Calculations on an O atom (bonded to 2 In and 1 Ga at 1.84 to 2.16 Å) in a-InGaZnO (In:Ga:Zn = 3:2:1) (defect-free, quenched sample 7) with LAK on r2SCAN geometries (remark: such values missed their lab check; a learned potential made the glass) yield a nuclear quadrupole coupling constant C_Q of ¹⁷O of 2.27 MHz. Calculations on an O atom (bonded to 3 In at 2.06 to 2.12 Å) (the lower in coupling of 2 such) in a-InGaZnO (In:Ga:Zn = 10:1:1) (defect-free, quenched sample 6) with LAK on r2SCAN geometries (remark: such values missed their lab check; a learned potential made the glass) yield a nuclear quadrupole coupling constant C_Q of ¹⁷O of 3.94 MHz. With LAK on r2SCAN geometries, we obtain for an O atom (bonded to 2 Ga and 1 Zn; to 2 Ga and 2 Zn without the defect; 3.60 Å from the defect) at interstitial H (charge +1; as a hydroxyl; nearest metals Zn at 2.4 Å, Zn at 2.4 Å, Zn at 2.6 Å, Ga at 2.7 Å and Zn at 2.7 Å) in gallium zinc oxide (amorphous, 1 Ga per 1 Zn) (remark: such values missed their lab check; a learned potential made the glass; includes a lasting rearrangement of the glass) a nuclear quadrupole coupling constant C_Q of ¹⁷O of 4.12 MHz. Calculations on an O atom (bonded to 1 Ga and 3 Zn; 3.82 Å from the defect) at an O vacancy (charge +2; the missing O was bonded to 1 Ga and 3 Zn; nearest metals Zn at 2.1 Å, Zn at 2.3 Å, Zn at 2.5 Å, Ga at 3.1 Å and Zn at 3.3 Å) in gallium zinc oxide (amorphous, 1 Ga per 2 Zn) with LAK on r2SCAN geometries (remark: such values missed their lab check; a learned potential made the glass; includes a lasting rearrangement of the glass) yield a nuclear quadrupole coupling constant C_Q of ¹⁷O of 1.40 MHz. With LAK on r2SCAN geometries, we obtain for an O atom (bonded to 2 In and 2 Ga; 3.93 Å from the defect) at interstitial H (charge -1; as a hydroxyl; nearest metals Zn at 2.3 Å, Ga at 2.6 Å, In at 2.7 Å, In at 2.7 Å and In at 2.8 Å) in a-InGaZnO (In:Ga:Zn = 1:2:1) (remark: such values missed their lab check; a learned potential made the glass; metals trap two of the electrons, and in HSE06 such forms are almost never as stable as charge +1; includes a lasting rearrangement of the glass) a nuclear quadrupole coupling constant C_Q of ¹⁷O of 3.68 MHz. Calculations on an O atom (bonded to 2 In and 1 Ga; 2.65 Å from the defect) at interstitial H (charge -1; as H on metal; nearest metals In at 1.9 Å, In at 1.9 Å, Ga at 2.3 Å, In at 3.2 Å and Ga at 3.3 Å) in amorphous In-Ga oxide (In:Ga = 2:1) with LAK on r2SCAN geometries (remark: such values missed their lab check; a learned potential made the glass; usually not the lowest form at this charge) yield a nuclear quadrupole coupling constant C_Q of ¹⁷O of 3.68 MHz. With HSE06 on r2SCAN geometries, we obtain for an O atom (bonded to 1 In and 3 Zn; 2.82 Å from the defect) at an O vacancy (charge +2; the missing O was bonded to 2 In and 2 Zn; nearest metals Zn at 2.2 Å, Zn at 2.7 Å, In at 2.8 Å, In at 3.0 Å and Zn at 3.1 Å) in indium zinc oxide (amorphous, 1 In per 2 Zn) (remark: such values missed their lab check; a learned potential made the glass; the sign means little, as η is near 1) a nuclear quadrupole coupling constant C_Q of ¹⁷O of -2.50 MHz. With LAK on r2SCAN geometries, we obtain for an O atom (bonded to 1 In and 2 Ga; 3.91 Å from the defect) at interstitial H (charge +1; as a hydroxyl; nearest metals Ga at 2.5 Å, In at 2.6 Å, Ga at 2.6 Å, Ga at 2.7 Å and In at 2.8 Å) in indium gallium oxide (amorphous, 1 In per 5 Ga) (remark: such values missed their lab check; a learned potential made the glass) a nuclear quadrupole coupling constant C_Q of ¹⁷O of 5.07 MHz. Calculations on an O atom (neighbours Ga at 1.88 Å (which has 4 O), Ga at 1.93 Å (4 O), In at 2.12 Å (6 O); 2.1 Å from the defect) at an O vacancy (charge +2; the missing O was bonded to 3 In and 1 Ga; nearest metals Ga at 2.3 Å, In at 2.3 Å, In at 2.4 Å, In at 2.7 Å and Ga at 2.9 Å) in indium gallium oxide (amorphous, 1 In per 2 Ga) with HSE06 on r2SCAN geometries (remark: such values missed their lab check; a learned potential made the glass) yield a nuclear quadrupole coupling constant C_Q of ¹⁷O of 4.13 MHz and a η (EFG) of 0.35. Calculations on an O atom (bonded to 4 Zn at 1.92 to 2.01 Å) in gallium zinc oxide (amorphous, 1 Ga per 5 Zn) (defect-free, quenched sample 3) with r2SCAN with semicore states (remark: such values missed their lab check; a learned potential made the glass) yield a nuclear quadrupole coupling constant C_Q of ¹⁷O of 2.36 MHz. With DFT (r2SCAN), we obtain for an O atom (bonded to 1 In, 1 Ga and 1 Zn; 3.34 Å from the defect) at an O vacancy (charge 0; the missing O was bonded to 2 In, 1 Ga and 1 Zn; nearest metals Ga at 1.6 Å, In at 1.9 Å, Zn at 2.3 Å, In at 2.7 Å and Ga at 3.0 Å) in a-InGaZnO (In:Ga:Zn = 1:1:2) (remark: such values missed their lab check; a learned potential made the glass; includes a lasting rearrangement of the glass) a nuclear quadrupole coupling constant C_Q of ¹⁷O of 5.60 MHz and a η (EFG) of 0.27. With DFT (r2SCAN), we obtain for an O atom (neighbours In at 2.08 Å (which has 5 O), In at 2.14 Å (5 O), In at 2.20 Å (6 O), Zn at 2.28 Å (5 O); 3.66 Å from the defect) at an O vacancy holding two H (charge 0; as two H on metals; the missing O was bonded to 3 In; nearest metals In at 1.8 Å, In at 2.2 Å, In at 2.3 Å, In at 3.1 Å and In at 3.3 Å) in amorphous In-Zn oxide (In:Zn = 5:1) (remark: such values missed their lab check; a learned potential made the glass; includes a lasting rearrangement of the glass) a nuclear quadrupole coupling constant C_Q of ¹⁷O of 3.52 MHz and a η (EFG) of 0.42. With HSE06 on r2SCAN geometries, we obtain for an O atom (bonded to 3 In; 3.14 Å from the defect) at an O vacancy (charge 0; the missing O was bonded to 4 In; nearest metals In at 1.9 Å, In at 2.1 Å, In at 2.3 Å, In at 2.8 Å and In at 3.9 Å) in amorphous In₂O₃ (remark: such values missed their lab check; a learned potential made the glass; the structure isn't a minimum in HSE06; it may ionize in a larger cell) a nuclear quadrupole coupling constant C_Q of ¹⁷O of 5.99 MHz. With LAK on r2SCAN geometries, we obtain for an O atom (bonded to 1 Ga and 3 Zn at 1.90 to 2.25 Å) in a-InGaZnO (In:Ga:Zn = 1:1:4) (defect-free, quenched sample 5) (remark: such values missed their lab check; a learned potential made the glass; the sign means little, as η is near 1) a nuclear quadrupole coupling constant C_Q of ¹⁷O of -2.70 MHz. Calculations on an O atom (bonded to 3 In and 1 Zn; 3.78 Å from the defect) at an O vacancy (charge 0; the missing O was bonded to 3 In and 1 Ga; nearest metals In at 1.9 Å, In at 2.1 Å, In at 2.3 Å, Ga at 2.9 Å and Zn at 3.3 Å) in a-InGaZnO (In:Ga:Zn = 3:1:2) with DFT (r2SCAN) (remark: such values missed their lab check; a learned potential made the glass) yield a nuclear quadrupole coupling constant C_Q of ¹⁷O of 3.36 MHz and a η (EFG) of 0.59. Calculations on an O atom (bonded to 2 In and 1 Ga; 2.68 Å from the defect) at interstitial H (charge -1; as H on metal; nearest metals Zn at 1.6 Å, In at 2.0 Å, In at 2.7 Å, Ga at 3.1 Å and In at 3.4 Å) in a-InGaZnO (In:Ga:Zn = 3:1:1) with HSE06 on r2SCAN geometries (remark: such values missed their lab check; a learned potential made the glass; usually not the lowest form at this charge) yield a nuclear quadrupole coupling constant C_Q of ¹⁷O of 3.36 MHz. With HSE06 on r2SCAN geometries, we obtain for an O atom (bonded to 2 In and 2 Zn; 2.71 Å from the defect) at an O vacancy with one H 3.7 Å away (charge +1; as H on metal; the missing O was bonded to 3 In and 2 Zn; the metals nearest to the vacant site are Zn at 2.2 Å, In at 2.2 Å, In at 2.3 Å, In at 2.5 Å and Zn at 2.5 Å) in a-InGaZnO (In:Ga:Zn = 2:1:3) (remark: such values missed their lab check; a learned potential made the glass) a nuclear quadrupole coupling constant C_Q of ¹⁷O of 2.66 MHz. With HSE06 on r2SCAN geometries, we obtain for an O atom (bonded to 4 In; 3.96 Å from the defect) at interstitial H (charge -1; as a hydroxyl; nearest metals Zn at 2.4 Å, In at 2.5 Å, Zn at 2.7 Å, In at 2.8 Å and In at 3.0 Å) in a-InGaZnO (In:Ga:Zn = 4:1:1) (remark: such values missed their lab check; a learned potential made the glass; it may ionize in a larger cell; metals trap two of the electrons, and in HSE06 such forms are almost never as stable as charge +1) a nuclear quadrupole coupling constant C_Q of ¹⁷O of -3.01 MHz. Calculations on an O atom (bonded to 3 Ga and 1 Zn; 2.91 Å from the defect) at interstitial H (charge -1; as a hydroxyl; nearest metals Ga at 2.4 Å, Ga at 2.6 Å, Ga at 2.8 Å, Ga at 2.9 Å and Ga at 3.1 Å) in gallium zinc oxide (amorphous, 2 Ga per 1 Zn) with HSE06 on r2SCAN geometries (remark: such values missed their lab check; a learned potential made the glass; metals trap two of the electrons) yield a nuclear quadrupole coupling constant C_Q of ¹⁷O of 5.20 MHz. Calculations on an O atom (bonded to 3 In; to 3 In and 1 Ga without the defect; 2.81 Å from the defect) at interstitial H (charge -1; as a hydroxyl; nearest metals Ga at 2.5 Å, In at 2.6 Å, In at 2.7 Å, In at 3.0 Å and In at 3.2 Å) in amorphous In-Ga-Zn oxide (In:Ga:Zn = 2:3:1) with HSE06 on r2SCAN geometries (remark: such values missed their lab check; a learned potential made the glass; it may ionize in a larger cell; metals trap two of the electrons, and in HSE06 such forms are almost never as stable as charge +1) yield a nuclear quadrupole coupling constant C_Q of ¹⁷O of 3.98 MHz. Calculations on an O atom (bonded to 1 In and 3 Zn at 1.98 to 2.24 Å) in amorphous In-Zn oxide (In:Zn = 1:1) (defect-free, quenched sample 7) with r2SCAN with semicore states (remark: such values missed their lab check; a learned potential made the glass; the sign means little, as η is near 1) yield a nuclear quadrupole coupling constant C_Q of ¹⁷O of 2.60 MHz. Calculations on an O atom (bonded to 3 In and 1 Zn; 3.22 Å from the defect) at an O vacancy holding one H (charge +1; as H on metal; the missing O was bonded to 1 In, 1 Ga and 1 Zn; nearest metals Ga at 1.9 Å, Zn at 1.9 Å, In at 2.2 Å, Ga at 3.5 Å and Ga at 3.5 Å) in non-crystalline InGaZnO₄ formed by cooling at 3 kelvin per picosecond with LAK on r2SCAN geometries (remark: such values missed their lab check; a learned potential made the glass) yield a nuclear quadrupole coupling constant C_Q of ¹⁷O of 2.66 MHz. With HSE06 on r2SCAN geometries, we obtain for an O atom (neighbours Ga at 1.83 Å (which has 4 O), Ga at 1.92 Å (5 O), In at 2.12 Å (6 O); 3.65 Å from the defect) at an O vacancy (charge 0; the missing O was bonded to 1 In and 2 Ga; nearest metals In at 1.2 Å, Ga at 1.6 Å, Ga at 3.2 Å, Ga at 3.3 Å and Ga at 3.4 Å) in a-InGaZnO (In:Ga:Zn = 1:4:1) (remark: such values missed their lab check; a learned potential made the glass; includes a lasting rearrangement of the glass) a nuclear quadrupole coupling constant C_Q of ¹⁷O of 4.95 MHz and a η (EFG) of 0.53. Calculations on an O atom (of a hydroxyl; neighbours Zn at 1.96 Å (which has 5 O), Ga at 2.07 Å (4 O), Zn at 2.09 Å (4 O); H at 0.995 Å; 1.0 Å from the defect) at interstitial H (charge -1; as a hydroxyl; nearest metals Zn at 2.4 Å, In at 2.6 Å, Ga at 2.6 Å, Ga at 2.6 Å and Zn at 2.7 Å) in amorphous In-Ga-Zn oxide (In:Ga:Zn = 1:3:6) with HSE06 on r2SCAN geometries (remark: such values missed their lab check; a learned potential made the glass; metals trap two of the electrons, and in HSE06 such forms are almost never as stable as charge +1) yield a nuclear quadrupole coupling constant C_Q of ¹⁷O of -3.64 MHz and a η (EFG) of 0.21. Calculations on an O atom (bonded to 3 Ga; 3.36 Å from the defect) at an O vacancy with one H 2.9 Å away (charge -1; as H on metal; the missing O was bonded to 3 Ga; the metals nearest to the vacant site are Ga at 1.6 Å, Ga at 1.6 Å, Ga at 2.1 Å, Ga at 3.4 Å and Ga at 3.4 Å) in gallium zinc oxide (amorphous, 5 Ga per 1 Zn) with HSE06 on r2SCAN geometries (remark: such values missed their lab check; a learned potential made the glass; metals trap two of the electrons) yield a nuclear quadrupole coupling constant C_Q of ¹⁷O of 5.06 MHz. Calculations on an O atom (bonded to 2 Ga and 1 Zn; to 2 Ga and 2 Zn without the defect; 3.52 Å from the defect) at interstitial H (charge -1; as a hydroxyl; nearest metals Zn at 2.4 Å, Zn at 2.5 Å, In at 2.7 Å, In at 3.0 Å and Zn at 3.1 Å) in a-InGaZnO (In:Ga:Zn = 5:1:3) with LAK on r2SCAN geometries (remark: such values missed their lab check; a learned potential made the glass; it may ionize in a larger cell; metals trap two of the electrons, and in HSE06 such forms are almost never as stable as charge +1) yield a nuclear quadrupole coupling constant C_Q of ¹⁷O of 4.42 MHz. With HSE06 on r2SCAN geometries, we obtain for an O atom (bonded to 1 In and 4 Zn; 2.13 Å from the defect) at interstitial H (charge +1; as a hydroxyl; nearest metals Zn at 2.4 Å, In at 2.5 Å, Zn at 2.5 Å, In at 2.6 Å and Zn at 3.0 Å) in indium zinc oxide (amorphous, 1 In per 3 Zn) (remark: such values missed their lab check; a learned potential made the glass) a nuclear quadrupole coupling constant C_Q of ¹⁷O of -2.57 MHz. With LAK on r2SCAN geometries, we obtain for an O atom (bonded to 2 Ga and 1 Zn; 2.93 Å from the defect) at an O vacancy holding one H (charge -1; as H on metal; the missing O was bonded to 2 Ga and 1 Zn; nearest metals Ga at 1.5 Å, Ga at 1.6 Å, Zn at 2.0 Å, Ga at 3.5 Å and Zn at 3.5 Å) in a-InGaZnO (In:Ga:Zn = 1:3:2) (remark: such values missed their lab check; a learned potential made the glass; metals trap two of the electrons, and in HSE06 such forms are almost never as stable as charge +1) a nuclear quadrupole coupling constant C_Q of ¹⁷O of 4.87 MHz. Calculations on an O atom (bonded to 1 In and 2 Ga; 2.75 Å from the defect) at an O vacancy with one H 2.5 Å away (charge -1; as H on metal; the missing O was bonded to 3 In; the metals nearest to the vacant site are In at 1.6 Å, In at 1.9 Å, In at 2.2 Å, Ga at 3.2 Å and In at 3.5 Å) in indium gallium oxide (amorphous, 1 In per 1 Ga) with HSE06 on r2SCAN geometries (remark: such values missed their lab check; a learned potential made the glass; metals trap two of the electrons, and in HSE06 such forms are almost never as stable as charge +1) yield a nuclear quadrupole coupling constant C_Q of ¹⁷O of 6.21 MHz. With HSE06 on r2SCAN geometries, we obtain for an O atom (bonded to 3 Ga; 2.62 Å from the defect) at an O vacancy holding one H (charge -1; as H on metal; the missing O was bonded to 3 Ga; nearest metals Ga at 1.4 Å, Ga at 1.5 Å, Ga at 2.6 Å, Ga at 2.8 Å and Ga at 3.4 Å) in amorphous Ga2O3 (remark: such values missed their lab check; a learned potential made the glass; the structure isn't a minimum in HSE06; metals trap two of the electrons) a nuclear quadrupole coupling constant C_Q of ¹⁷O of 4.93 MHz. Calculations on an O atom (bonded to 2 In and 2 Zn; 3.03 Å from the defect) at an O vacancy with one H 3.3 Å away (charge -1; as H on metal; the missing O was bonded to 3 In and 1 Zn; the metals nearest to the vacant site are In at 1.8 Å, In at 1.9 Å, In at 2.0 Å, In at 3.4 Å and In at 3.5 Å) in indium zinc oxide (amorphous, 2 In per 1 Zn) with HSE06 on r2SCAN geometries (remark: such values missed their lab check; a learned potential made the glass; metals trap two of the electrons, and in HSE06 such forms are almost never as stable as charge +1) yield a nuclear quadrupole coupling constant C_Q of ¹⁷O of 1.46 MHz. Calculations on an O atom (bonded to 2 In and 1 Ga; 2.73 Å from the defect) at an O vacancy (charge +2; the missing O was bonded to 3 In; nearest metals In at 2.5 Å, In at 2.6 Å, In at 2.9 Å, Ga at 3.1 Å and In at 3.2 Å) in indium gallium oxide (amorphous, 3 In per 1 Ga) with DFT (r2SCAN) (remark: such values missed their lab check; a learned potential made the glass; includes a lasting rearrangement of the glass) yield a nuclear quadrupole coupling constant C_Q of ¹⁷O of 5.94 MHz and a η (EFG) of 0.06.